cubic PuRh<sub>3</sub> (#221), +2.4% biaxial strain in the (111) plane | GGA-PBEsol (remark: without LO-TO splitting) | highest zone-center phonon frequency 183 cm⁻¹
Cu2ZnY2S5 (Cm) | MACE-MPA-0+D3(BJ) (machine-learned potential) (remark: without LO-TO splitting) | highest zone-center phonon frequency 359 cm⁻¹
Ta5VCoSb (Pmm2) | GGA-PBEsol (remark: without LO-TO splitting) | highest zone-center phonon frequency 261 cm⁻¹
tetragonal Ba<sub>2</sub>Zn<sub>7</sub>Al (#115) | SevenNet-0 (machine-learned potential) (remark: without LO-TO splitting) | highest zone-center phonon frequency 172 cm⁻¹
orthorhombic NaAu<sub>3</sub>ZrSe<sub>2</sub>S<sub>2</sub> (#35) | PET-MAD-S 1.6+D3(BJ) (machine-learned potential) (remark: without LO-TO splitting) | highest zone-center phonon frequency 385 cm⁻¹
cubic Pt<sub>7</sub>Si (#225) | GFN1-xTB (tight binding) (remark: without LO-TO splitting) | highest zone-center phonon frequency 165 cm⁻¹
tetragonal C<sub>3</sub>H<sub>9</sub>In (#86), at 1.5 GPa | HSE06+D3(BJ) (remark: without LO-TO splitting) | highest zone-center phonon frequency 3211 cm⁻¹
tetragonal LuBiAl<sub>2</sub>O<sub>6</sub> (#123) | SevenNet-l3i5 (machine-learned potential) (remark: without LO-TO splitting) | highest zone-center phonon frequency 763 cm⁻¹
trigonal PbFe<sub>2</sub>Cl<sub>6</sub> (#162) | MACE-MPA-0 (machine-learned potential) (remark: without LO-TO splitting) | highest zone-center phonon frequency 252 cm⁻¹
tetragonal LaCo<sub>2</sub>Ga<sub>2</sub> (#129) | GGA-PBEsol (remark: without LO-TO splitting) | highest zone-center phonon frequency 269 cm⁻¹
monoclinic ScInAl<sub>2</sub>O<sub>6</sub> (#8), on the lattice of InGaAl2O6 | r²SCAN (remark: without LO-TO splitting) | highest zone-center phonon frequency 793 cm⁻¹
hexagonal ScAlO<sub>3</sub> (scandium orthoaluminate) (#194) | r²SCAN (remark: without LO-TO splitting) | highest zone-center phonon frequency 788 cm⁻¹
tetragonal In<sub>4</sub>GeSb<sub>2</sub>Se (#121) | PET-MAD-S 1.6 (machine-learned potential) (remark: without LO-TO splitting) | highest zone-center phonon frequency 222 cm⁻¹
trigonal CaZrTeO<sub>6</sub> (#149) | GGA-PBEsol (remark: without LO-TO splitting) | highest zone-center phonon frequency 666 cm⁻¹
tetragonal MgBeSi<sub>2</sub>P<sub>4</sub> (#82) | PET-OMat-S (machine-learned potential) (remark: without LO-TO splitting) | highest zone-center phonon frequency 520 cm⁻¹
tetragonal Mg<sub>3</sub>BN<sub>3</sub> (magnesium boronitride) (#123), -0.75% biaxial strain in the (100) plane | SOGGA11 (remark: without LO-TO splitting) | highest zone-center phonon frequency 1753 cm⁻¹
Au3Cd2AsO6 (C2/m) | GGA-PBEsol (remark: without LO-TO splitting) | highest zone-center phonon frequency 652 cm⁻¹
cubic UV<sub>2</sub> (#227), +1.5% uniaxial strain along [001] | GGA-PBEsol (remark: without LO-TO splitting) | highest zone-center phonon frequency 344 cm⁻¹
ZrPo (P63/mmc) | GGA-PBEsol (remark: without LO-TO splitting) | highest zone-center phonon frequency 181 cm⁻¹
rhombohedral Pb<sub>3</sub>SeO<sub>6</sub> (#148) | GGA-PBEsol (remark: without LO-TO splitting) | highest zone-center phonon frequency 615 cm⁻¹
Al4As3Sb (P-4m2) | GGA-PBEsol (remark: without LO-TO splitting) | highest zone-center phonon frequency 371 cm⁻¹
LaIrGa2 (Cmcm) | GGA-PBEsol (remark: without LO-TO splitting) | highest zone-center phonon frequency 229 cm⁻¹
tetragonal RbO<sub>4</sub>Cl (#137), on the lattice of CsO4Cl | GGA-PBEsol (remark: without LO-TO splitting) | highest zone-center phonon frequency 1079 cm⁻¹
orthorhombic CuAg (#51) | MACE-MPA-0 (machine-learned potential) (remark: without LO-TO splitting) | highest zone-center phonon frequency 181 cm⁻¹
higher manganese silicide Mn<sub>4</sub>Si<sub>7</sub>, -1.6% uniaxial strain along [001] | GGA-PBEsol (remark: without LO-TO splitting) | highest zone-center phonon frequency 546 cm⁻¹
YPt2Al (P63/mmc) | HSE (remark: without LO-TO splitting) | highest zone-center phonon frequency 295 cm⁻¹
monoclinic K<sub>2</sub>BiSbO<sub>4</sub> (#5) | GGA-PBEsol (remark: without LO-TO splitting) | highest zone-center phonon frequency 579 cm⁻¹
cubic NbRh<sub>7</sub> (#225) | GFN1-xTB (tight binding) (remark: without LO-TO splitting) | highest zone-center phonon frequency 220 cm⁻¹
tetragonal LiIn<sub>3</sub>P<sub>2</sub>Te<sub>2</sub> (#115) | N12 (remark: without LO-TO splitting) | highest zone-center phonon frequency 355 cm⁻¹
tetragonal CoCu<sub>5</sub>Ni<sub>2</sub> (#139) | GGA-PBEsol (remark: without LO-TO splitting) | highest zone-center phonon frequency 286 cm⁻¹
trigonal C<sub>6</sub>H<sub>10</sub>O<sub>3</sub> (#145), at 4 GPa | rVV10 (remark: without LO-TO splitting) | highest zone-center phonon frequency 3256 cm⁻¹
Ir2Pb (Pnma) | GGA-PBEsol (remark: without LO-TO splitting) | highest zone-center phonon frequency 177 cm⁻¹